First-principles data

- gaseous Fe(CO)3(NMe3)⁻, doublet, anion of: tricarbonyl(trimethylamine)iron: ωB97X-D3(BJ) largest C-Fe-N angle 114 degrees